Simulation summary

PBE predicts that the lithium aluminum gallium oxide Li₄Al₃GaO₈ in C2, monoclinic has a mixing energy relative to LiAlO₂ and LiGaO₂ in the P41212 structure of 2.449 meV atom⁻¹.